{"compound": "Nb", "space_group": "Im-3m, No. 229", "system": "Nb-site Sn impurity at the edge dislocation (b = 1/2⟨111⟩), slip vector 1/2⟨111⟩ on (110), line sense along ⟨112⟩, one defect per 8.0 Å of dislocation length", "method": "DFT-PBEsol", "dNN(Sn) in the bulk [Å]": 2.91, "Löwdin partial charge of Sn in bulk material [e]": -0.38}